With r2SCAN meta-GGA, we obtain for Sr2CaRhO6 (space group P21/c) (T = 300 K) a frequency below which phonons contribute 50% of κ_L of 53 cm-1 and a frequency below which phonons contribute 90% of κ_L of 157 cm-1.
Calculations on HfV2Ga4 (space group I4/mmm) with r2SCAN meta-GGA (remark: without LO-TO splitting) yield a highest-frequency Γ mode without LO–TO splitting of 308 cm-1.
With HSE06 hybrid DFT, we obtain for V2MoSe4S2 (space group P3m1) an electronic contribution to the dielectric constant of 13.9, a n of 3.73, a birefringence of 1.901, a normal-incidence reflectivity from ε_∞ of 0.333 and an electronic contribution to the polarizability of 35.3 Å³ per formula unit.
Calculations on Ba3Al2As4 (space group Pnma) (T = 300 K) with r2SCAN+rVV10 yield a frequency ω at which the normalized cumulative κ_L of 100 nm grains reaches 50% of 35 cm-1 and a frequency ω at which the normalized cumulative κ_L of 100 nm grains reaches 90% of 131 cm-1.